{"compound": "NbAu4Ag", "space_group": "P4/mmm", "system": "(110) surface, 8.1 Å film", "method": "r2SCAN+SOC", "work function [eV]": 4.69}
{"compound": "Ta2MoN3", "space_group": "P-6m2", "method": "HISS", "density of states within about 0.2 eV of the Fermi level [states/eV per atom]": 0.289}
{"compound": "CsZn4P2As", "space_group": "P4/mmm, No. 123", "system": "V_{As} (q = 0), 32-atom cell", "method": "DFT-LDA", "calculated gap between filled and empty levels [eV]": 0.000}
{"compound": "Cs3As2Cl9", "space_group": "P-3m1, No. 164", "system": "Rb_{Cs} (site 2 of 2), 1 in 6", "method": "HSE06 hybrid DFT", "lattice constant a [Å]": 7.567, "lattice constant c [Å]": 9.059, "mean distance from the doped site to its 12 nearest neighbours [Å]": 3.721, "change in volume per atom [%]": -0.988}
{"compound": "La2MoO5", "space_group": "I4/m, No. 87", "system": "Sb_{Mo}, 1 in 4", "method": "r2SCAN meta-GGA", "largest spin moment on one atom [μB]": 0.269}
{"compound": "NbW2Mo3", "space_group": "Cmmm, No. 65", "method": "GGA-PBEsol", "density of states within about 0.2 eV of the Fermi level [states/eV per atom]": 0.480}
{"compound": "InGa4Sb5(100)", "space_group": "Imm2, No. 44", "system": "8.8 Å film", "method": "r2SCAN meta-GGA", "ionization energy [eV]": 4.75}
{"compound": "C15 NbCr2", "system": "Pt_{Nb}, 1 in 8", "method": "rev-vdW-DF2", "remark": "doubtful: it includes the strain energy of another functional's geometry", "substitution energy [eV]": -0.54}